First-principles data

Compound, System, Functional, Remark, Result
clean Ru(0001), "reaction HfCl4 → HfCl3* + Cl* (dissociative adsorption), surface supercell of 1.01 nm²", transition-state theory on r2SCAN+rVV10, this method missed its lab check on barriers, "log10[k(100 °C)/s⁻¹], starting from the adsorbed state 11.9; log10[k(200 °C)/s⁻¹], starting from the adsorbed state 12.0; log10[k(300 °C)/s⁻¹], starting from the adsorbed state 12.1; log10[k(400 °C)/s⁻¹], starting from the adsorbed state 12.2"
"hydroxyl-terminated α-Al2O3(0001), 15.3 bridging OH per nm²", "reaction O-H* + O-GaEt2* → (O)2GaEt* + C2H6 (later ligand exchange; following O-H* + GaEt3 → O-GaEt2* + C2H6; the grafted Ga is bonded to one O and one OH of the surface), surface supercell of 1.37 nm²", transition-state theory on ωB97M-V//r2SCAN+rVV10, r2SCAN+rVV10 missed its lab check on barriers, log10 of k in 1/s for the activated step at a temperature of 100 °C -2.6; log10 of k in 1/s for the activated step at a temperature of 200 °C 0.6; log10 of k in 1/s for the activated step at a temperature of 300 °C 2.7; log10 of k in 1/s for the activated step at a temperature of 400 °C 4.2